Calculations on the v_Ge–Sb_Ge complex in diamond-cubic germanium (spin-polarized, total moment 1 μB at charge state 0 and 2 μB at charge state -1) with DD-r²SCAN (remark: the spin is unsure; depends on the cell's size; such values missed their lab check) yield a vertical emission energy if radiative (electron capture at charge 0) of 0.50 eV, a vertical photoionization energy (electron release from charge -1) of 0.55 eV, a vertical emission energy if radiative (hole capture at charge -1) of 0.15 eV and a vertical photoionization energy (hole release from charge 0) of 0.20 eV. With DFT (LDA), we obtain for Hf0.5Zr0.5O2:Gd (Pca2₁, 6.25% cation-site substitution, 1.56% of O sites vacant for charge balance) (uniform cation-plane-crossing switching path through Pbcm (oxygen crosses), (111) film, ε_biax = -1%, one quasirandom Hf15Zr15Gd2O63 cell) (remark: not checked against measurements) a switching barrier of 137.8 meV per formula unit, an energy of the reversed state relative to the start, with the dopants left in place of 6.4 meV per formula unit and a spontaneous polarization (half the charge switched along c) of 65.3 μC/cm². With DD-r²SCAN, we obtain for Ag_i in beta-trisilicon tetranitride (space group P6_3/m, no. 176) (spin-polarized, total moment 1 μB at charge state -2 and 0 μB at charge state -3) (remark: one charge is never the lowest (negative U)) a mass-weighted displacement ΔQ between the charge states (-2/-3) of 1.21 amu^½ Å and a largest displacement of an atom between the charge states (-2/-3) of 0.11 Å. Calculations on Na_i in α-tellurium(IV) oxide (space group P4_12_12, no. 92) (chemical potentials referenced to the elemental phases) with r²SCAN with HSE06 band edges (remark: a lower state may be missing; not checked against measurements) yield a formation energy with Fermi level in mid gap of -1.01 eV and a most stable charge with Fermi level in mid gap of 1 e. Calculations on interstitial O atom in the vicinity of the a-HfO2/a-InGaZn4O7 interface (interface 1, depth 1.9 Å into a-HfO2, CN(Hf) = 2 and CN(O) = 1 for charge +2, CN(Hf) = 4 for charge -2) with TASK (remark: one site in one model; one charge is only metastable; the glass itself may hold the carrier; not converged with the cell's size; the same calculation in HSE06 missed its lab check) yield a transition level above valence band of amorphous InGaZn4O7 (+2/+1) of -0.57 eV. Calculations on an O atom (neighbours Ga at 1.91 Å (which has 4 O), Ga at 2.01 Å (4 O), Zn at 2.07 Å (5 O), In at 2.16 Å (5 O); 2.56 Å from the defect) at an O vacancy holding one H (charge +1; as H on metal; the missing O was bonded to 3 In and 1 Ga; nearest metals Ga at 1.9 Å, In at 2.2 Å, In at 2.4 Å, In at 2.6 Å and Ga at 3.6 Å) in InGaZnO4 in the amorphous state with DFT (r2SCAN) (remark: such values missed their lab check; a learned potential made the glass) yield a quadrupole coupling C_Q of ¹⁷O of -1.97 MHz and a field-gradient asymmetry η of 0.72. With r²SCAN+rVV10 with PBEsol's Born charges and ε∞, we obtain for Hf-doped rutile TiO2 (1 Hf replacing Ti in 8 formula units) ((110) film clamped to the lattice of IrO2, space group Imm2, the ideal rutile cell's axes a ≤ b, single domain at 0 K and fixed strain) (remark: this method missed its lab check; functionals give different space groups; for one orientation of the dopants; the cell is polar, so this may be a frozen ferroelectric's response; undoped rutile TiO2 comes out much too soft) a lowest principal static permittivity of 123, a middle principal static permittivity of 267 and a highest principal static permittivity of 465. With ωB97M-V/SMD//B3LYP-D4 with no outer waters, we obtain for [Pb(NH3)3(H2O)2]2+ in water (roughly square pyramidal, singlet) a HOMO energy of -10.142 eV, a LUMO energy (may be a diffuse state) of 0.570 eV, a continuum solvation energy of -862.7 kJ/mol and a dipole moment (about the center of mass) of 8.91 D. With DFT (LDA), we obtain for the Ruddlesden-Popper form of Sr4Ti3O10 ((001) film at -1% biaxial strain, space group Cmce, the ideal Ruddlesden-Popper cell's axes a ≤ b) (remark: not checked against measurements) a lattice constant a of 3.811 Å, a lattice constant b of 3.811 Å, a lattice constant c of 27.979 Å, a volume per formula unit of 203.13 Å³ and a mean bond angle at the anions that join octahedra of 173.7 degrees. Calculations on a Zn atom (bonded to 4 O; 3.20 Å from the defect) at interstitial H (charge -1; as H on metal; nearest metals Zn at 1.8 Å, In at 1.9 Å, Zn at 2.9 Å, Ga at 3.0 Å and Zn at 3.2 Å) in amorphous multicomponent oxide with In, Ga and Zn cations in a mole ratio of 1:1:2 with DFT (r2SCAN) (remark: such values missed their lab check; a learned potential made the glass; usually not the lowest form at this charge; the sign means little, as η is near 1) yield a quadrupole coupling C_Q of ⁶⁷Zn of -22.4 MHz and a field-gradient asymmetry η of 0.94. Calculations on a Si atom (bonded to 4 O at 1.60 to 1.69 Å; 1.7 Å from the defect's centre; 1.8 Å into the amorphous SiO2 from the interface) at an O dangling bond (backed by one Si) (charge +1; 0.3 Å into the amorphous SiO2 from the interface) in a stack of amorphous SiO2/monolayer MoS2 stack with PBEsol ΔSCF on HSE06+D3(BJ) geometries (remark: atoms' shifts narrowly missed their lab check; one small model of the interface; atoms move off their sites; the frozen core made Si's shifts 12% too large in test molecules) yield a core-level Si 2p binding-energy shift (relative to the same atom without the defect) of 1.08 eV, an initial-state part of the Si 2p shift (relative to the same atom without the defect) of 1.49 eV and a final-state (screening) part of the Si 2p shift (relative to the same atom without the defect) of -0.41 eV. With r²SCAN + SOC + Boltzmann transport with a constant mean free path, we obtain for scandium osmium boride (ScOsB2) (space group Pnma, no. 62) (r²SCAN geometry, b < a < c setting) (remark: the same calculation in r2SCAN missed its lab check) an apparent carrier density from the size of the mean Hall coefficient at 295 K of 1.87 ×10²² cm⁻³ and a Hall mobility at 295 K per nm of mean free path of 0.825 cm²/(V s). With ωB97M-V//ωB97X-D3(BJ), we obtain for the gas-phase dissociative ionization e⁻ + SiF2(NMe2) → SiF(NMe2) + F⁺ + 2 e⁻ (remark: not checked against measurements) a thermochemical threshold energy at 0 K of 21.74 eV. Calculations on the gas-phase dissociation ZnMe(OMe) → Zn(OMe) + CH3 with r²SCAN-D4//ωB97X-D3(BJ) (remark: not checked against measurements) yield a bond dissociation energy at 0 K of 2.99 eV. With DFT-PBEsol, we obtain for cobalt metal (space group P6_3/mmc, no. 194) (stretched along [2-1-10] with all other stress components relaxed to a constant 8 GPa hydrostatic pressure, stress and strain in excess of their hydrostatic values) a transverse strain (perpendicular to the load and to [0001], at 1% tensile strain) of -0.4 %, a transverse strain (perpendicular to the load and to [0001], at 2.5% tensile strain) of -1.1 %, a transverse strain (perpendicular to the load and to [0001], at 5% tensile strain) of -2.2 %, a transverse strain (perpendicular to the load and to [0001], at 6.2% tensile strain) of -2.8 %, a transverse strain (perpendicular to the load and to [0001], at 7.5% tensile strain) of -3.4 % and a transverse strain (perpendicular to the load and to [0001], at 8.4% tensile strain) of -3.8 %. Calculations on bis(acetylacetonato)dicarbonylruthenium adsorbed on a full inhibitor layer of acetic acid (bound by AcOH + OH* → C2H3O2* + H2O; 3.4 per nm²), less one molecule per cell, on OH-terminated amorphous SiO2 (4.1 OH nm⁻²) (1.45 nm² supercell, gas pressure 10 Pa) with transition-state theory on r²SCAN+rVV10 (remark: not checked against measurements; one patch of a glass that a learned potential made; the slab has a lower form; with estimated vibrations) yield a log10 of the equilibrium fractional coverage by the intact molecule, ignoring reactions (250 °C) of -6.2. Calculations on the gas-phase dissociative ionization e⁻ + SiHFClBr → SiHClBr⁺ + F + 2 e⁻ with PBE0-D3(BJ)//ωB97X-D3(BJ) (remark: not checked against measurements) yield a thermochemical threshold energy at 0 K of 14.10 eV. With r²SCAN+rVV10, we obtain for the reaction Si2Cl6(g) + H* → SiCl3* + SiHCl3(g) (exchange with a surface group; the two bonds swap partners) at a surface Ge atom next to Si on H-saturated Si(001)-(2×1) surface (periodic cell with a 2.36 nm² cross section) (remark: not checked against measurements) an adsorption energy before reaction (negative if bound) of -0.48 eV, a reaction energy (from the separated reactants to the separated products) of -0.64 eV, a reaction energy (from the separated reactants to the adsorbed products, before desorption) of -0.95 eV and a desorption energy of the gaseous product of 0.31 eV. Calculations on the reaction NiCp(NO)* → Ni(NO)* + (Cp)* on Si-terminated NiSi2(111) with rev-vdW-DF2 (remark: this method puts whole depositions too far uphill) yield a reaction energy (each species adsorbed separately) of 0.02 eV. With B3LYP-D4/C-PCM, we obtain for the intermediate in the aqueous cleavage of the Ge-Ge bond of GeH2(GeH3)-GeH3 (a cluster model of germanium) by water (helped by F⁻) (3 further explicit waters, etchant at 1 mol/L, direct path with no adduct; at this point: with the bond broken and a new group on the center) a Ge-Ge distance (bond to the leaving group) of 4.196 Å, a Ge-O distance (new bond) of 1.840 Å and an angle between the new bond and the bond to the leaving group of 89 degrees. Calculations on the gas-phase reaction Ru2Cl4(CO)6 → 2 RuCl2(CO)3 with r²SCAN-D4//PBE0-D3(BJ) (remark: not checked against measurements) yield a dissociation enthalpy at 298 K of 191.3 kJ/mol. Calculations on gas-phase cleavage of the parent ion TaHF2⁺ into the fragment ion TaHF⁺ and atomic F with ωB97M-V//ωB97X-D3(BJ) (remark: not checked against measurements) yield a dissociation energy at 0 K of 6.33 eV. Calculations on an In atom (bonded to 6 O; 3.24 Å from the defect) at interstitial H (charge -1; as H on metal; nearest metals Zn at 1.6 Å, Zn at 2.0 Å, Ga at 2.5 Å, In at 3.2 Å and In at 3.2 Å) in amorphous multicomponent oxide with In, Ga and Zn cations in a mole ratio of 4:2:3 with DFT (r2SCAN) (remark: not checked against measurements; a learned potential made the glass; usually not the lowest form at this charge; without the cell's charged background, about 0.2 eV higher per unit of positive charge; with the core hole its sign may differ) yield an initial-state In 1s binding-energy shift (relative to its element's mean in the defect-free film) of -0.12 eV and an initial-state In 1s binding-energy shift (relative to the same atom without the defect) of -0.01 eV. With HSE06 on r²SCAN geometries, we obtain for the single Shockley stacking fault (4,2) on (0001) in SiC (space group P63mc) (6H polytype, Zhdanov numbers counted towards the Si face, under 3% tensile strain along the plane's normal, counting the work against that constant stress, repeated every 47 Å) (remark: not checked against measurements) a calculated band gap without the fault of 2.792 eV. Calculations on interstitial Cu in amorphous ZnSnO3 (in charge state +2, mean value across supercells) with DD-PBE0 on r²SCAN geometries (remark: not checked against measurements; a learned potential made the glass) yield a barrier to migrate 10 Å from its lowest site of 1.89 eV. With rev-vdW-DF2, we obtain for W(NtBu)2(NMe2)2 adsorbed on bare Ir(111) (adsorbed as the whole molecule, 0.63 per square nanometre) (remark: the same calculation in r2SCAN+rVV10 missed its lab check) an adsorption energy (negative if bound) of -3.14 eV. With DFT (r2SCAN), we obtain for a Ga atom (bonded to 4 O; 3.01 Å from the defect) at an O vacancy holding two H (charge 0; as two H on metals; the missing O was bonded to 4 In; nearest metals In at 1.9 Å, In at 2.2 Å, In at 2.4 Å, In at 2.4 Å and Ga at 3.4 Å) in amorphous multicomponent oxide with In, Ga and Zn cations in a mole ratio of 3:1:2 (remark: such values missed their lab check; a learned potential made the glass) a quadrupole coupling C_Q of ⁷¹Ga of 11.3 MHz and a field-gradient asymmetry η of 0.67. Calculations on an isolated pair of neutral V and As atoms (lowest electronic state found, relative to the separate atoms) with scalar-relativistic r²SCAN (remark: not checked against measurements) yield an interaction energy (0.6 Å apart) of 696.6 eV, an interaction energy (0.7 Å apart) of 419.2 eV and an interaction energy (0.8 Å apart) of 263.9 eV. With RPBE//rev-vdW-DF2, we obtain for the reaction Ni(cyclo[CCHCHCHCH])(NO)* → Ni(NO)* + cyclo[CCHCHCHCH]* on Ni-terminated δ-Ni2Si(100) (axes b < a < c) (remark: this method puts whole depositions too far uphill) a reaction energy (each species adsorbed separately) of -0.16 eV. With CCSD(T)//ωB97X-D3(BJ), we obtain for the gas-phase dissociation GeMe2I2 → GeMeI2 + CH3 (remark: not checked against measurements) a bond dissociation energy at 0 K of 3.23 eV. Calculations on defect complex of an oxygen vacancy and an added sulfur atom near the a-Al2O3/a-InGa3Zn2O8 heterointerface (at a depth of 0.3 Å in amorphous InGa3Zn2O8 from interface 1) with hybrid DFT (HSE06) (remark: one site in one model; a metastable level; includes a wider rearrangement of the stack; an unsure charge correction; this method missed its lab check) yield a transition level above valence band of amorphous InGa3Zn2O8 (+3/+2) of 1.14 eV. With rev-vdW-DF2 on r²SCAN+rVV10 geometries, we obtain for single Cr atom on suspended 1H-MoS2 monolayer with a 21.8° 5-7 tilt grain boundary having S-S bonds (remark: not checked against measurements; assumes that the spin changes freely; leaving the opening costs more) a barrier to pass through the sheet from its deepest site of 1.48 eV.